We ran MACE-MPA-0 (machine-learned potential) on the scandium zinc oxide Sc₃ZnO [Cmcm] (remark: without LO-TO splitting) and found that its highest-frequency Γ mode without LO–TO splitting is 331 1/cm.
We ran PBEsol on the calcium manganese fluoride CaMnF₆ [P312] (remark: without LO-TO splitting) and found that its highest-frequency Γ mode without LO–TO splitting is 614 1/cm.
When Mn6C [P-31m] is calculated with r²SCAN (remark: without LO-TO splitting), the highest-frequency Γ mode without LO–TO splitting is 746 1/cm.
We ran PET-MAD-S 1.6+D3(BJ) (machine-learned potential) on C22H14N2 [P21/c] (at 3 GPa) (remark: without LO-TO splitting) and found that its highest-frequency Γ mode without LO–TO splitting is 3558 1/cm.
When CrFe intermetallic [Pmma] is calculated with PET-OMat-S (machine-learned potential) (remark: without LO-TO splitting), the highest-frequency Γ mode without LO–TO splitting is 277 1/cm.
When Ta₂CrGe₃C₆ [P3m1] is calculated with MACE-MPA-0 (machine-learned potential) (remark: without LO-TO splitting), the highest-frequency Γ mode without LO–TO splitting is 638 1/cm.
We ran PET-OMat-S (machine-learned potential) on Mn2MoN [R3m] (remark: without LO-TO splitting) and found that its highest-frequency Γ mode without LO–TO splitting is 488 1/cm.
When LaMn₂ intermetallic [Fd3̄m] is calculated with HSE06 (remark: not the ground state; doubtful; without LO-TO splitting), the highest-frequency Γ mode without LO–TO splitting is 164 1/cm.
When the mercury cobalt sulfide HgCoS₂ [P6₃/mmc] is calculated with MACE-MPA-0 (machine-learned potential) (remark: doubtful: it relaxed to a cell whose proportions differ from the given one's by over 8%; without LO-TO splitting), the highest-frequency Γ mode without LO–TO splitting is 310 1/cm.
When Ta2NbWCo8 [P-4m2] is calculated with SevenNet-0 (machine-learned potential) (remark: without LO-TO splitting), the highest-frequency Γ mode without LO–TO splitting is 330 1/cm.
When the titanium cobalt nickel germanide TiCoNi₂Ge₂ [P4mm] is calculated with PBEsol (remark: without LO-TO splitting), the highest-frequency Γ mode without LO–TO splitting is 320 1/cm.
We ran PET-OMAD-S (machine-learned potential) on the tin mercury sulfide SnHg₄S₅ [P3m1] (remark: without LO-TO splitting) and found that its highest-frequency Γ mode without LO–TO splitting is 277 1/cm.
When K₄Na₂SbBi [P6̄m2] is calculated with r²SCAN (remark: without LO-TO splitting), the highest-frequency Γ mode without LO–TO splitting is 154 1/cm.
We ran PBEsol on CuAgSb2N4 [I-4] (remark: without LO-TO splitting) and found that its highest-frequency Γ mode without LO–TO splitting is 634 1/cm.
When Bi₄Sc₄Se₈TeS₃ [Pm] is calculated with PET-MAD-S 1.6+D3(BJ) (machine-learned potential) (remark: without LO-TO splitting), the highest-frequency Γ mode without LO–TO splitting is 302 1/cm.
When ordered PtGe₁.₅Si₀.₅ [Aem2] is calculated with PET-OMat-S (machine-learned potential) (remark: without LO-TO splitting), the highest-frequency Γ mode without LO–TO splitting is 319 1/cm.
We ran rVV10 on the hafnium niobium selenide HfNbSe₄ [P3̄m1] (remark: without LO-TO splitting) and found that its highest-frequency Γ mode without LO–TO splitting is 269 1/cm.
We ran PBEsol on Co₂NiAl intermetallic [P4/mmm] (remark: without LO-TO splitting) and found that its highest-frequency Γ mode without LO–TO splitting is 357 1/cm.
We ran SevenNet-0 (machine-learned potential) on the copper zinc titanium selenide Cu₂ZnTiSe₄ [I4̄2m] (remark: without LO-TO splitting) and found that its highest-frequency Γ mode without LO–TO splitting is 290 1/cm.
When Sc2InS [R-3m] is calculated with PBEsol (remark: without LO-TO splitting), the highest-frequency Γ mode without LO–TO splitting is 370 1/cm.
When the zinc lead tin telluride ZnPb₂Sn₂Te₅ [R3m] is calculated with SevenNet-0 (machine-learned potential) (remark: without LO-TO splitting), the highest-frequency Γ mode without LO–TO splitting is 139 1/cm.
We ran PET-OMAD-S (machine-learned potential) on the hafnium molybdenum carbide Hf₃MoC₄ [I4/mmm] (remark: without LO-TO splitting) and found that its highest-frequency Γ mode without LO–TO splitting is 652 1/cm.
We ran MACE-MPA-0 (machine-learned potential) on Ti₄Ge₃O [Cmmm] (remark: doubtful: it relaxed to a cell whose proportions differ from the given one's by over 8%; without LO-TO splitting) and found that its highest-frequency Γ mode without LO–TO splitting is 485 1/cm.
We ran PBEsol on the zirconium cobalt nickel silicide Zr₂CoNiSi₂ [R3̄m] (remark: without LO-TO splitting) and found that its highest-frequency Γ mode without LO–TO splitting is 348 1/cm.
When the chromium vanadium niobium nitride CrVNbN₃ [I4mm] is calculated with SevenNet-0 (machine-learned potential) (remark: doubtful: it relaxed to a cell whose proportions differ from the given one's by over 8%; without LO-TO splitting), the highest-frequency Γ mode without LO–TO splitting is 716 1/cm.
When the aluminum gallium nitride AlGa₂N₃ [Cmc2₁] (cell parameters taken from AlIn₂N₃) is calculated with PBEsol (remark: without LO-TO splitting), the highest-frequency Γ mode without LO–TO splitting is 551 1/cm.
When V₅CuCo₄ intermetallic [P4/mmm] is calculated with PET-OMat-S (machine-learned potential) (remark: without LO-TO splitting), the highest-frequency Γ mode without LO–TO splitting is 286 1/cm.
We ran rigid-ion Morse (force field) on the zinc tin oxide ZnSnO₃ [P4/mbm] (remark: without LO-TO splitting) and found that its highest-frequency Γ mode without LO–TO splitting is 889 1/cm.
We ran SevenNet-l3i5 (machine-learned potential) on MgMnAu₂ intermetallic [Fm3̄m] (remark: without LO-TO splitting) and found that its highest-frequency Γ mode without LO–TO splitting is 227 1/cm.
When TaPt₄Al₅ intermetallic [P4/mmm] is calculated with PET-OMat-S (machine-learned potential) (remark: without LO-TO splitting), the highest-frequency Γ mode without LO–TO splitting is 329 1/cm.
We ran optPBE-vdW on Zn2SiSe4 [Fd-3m] (remark: without LO-TO splitting) and found that its highest-frequency Γ mode without LO–TO splitting is 324 1/cm.
When Cd3ZnSe4 [C2/m] is calculated with PET-OMAD-S (machine-learned potential) (remark: without LO-TO splitting), the highest-frequency Γ mode without LO–TO splitting is 162 1/cm.